| compound | space group | case | theory | tensile surface stress averaged over directions [N/m] |
|---|---|---|---|---|
| Zr2NiP | P21/m | (10-1) surface, ending in 2 Zr over NiP | DFT (r2SCAN) | 1.5 |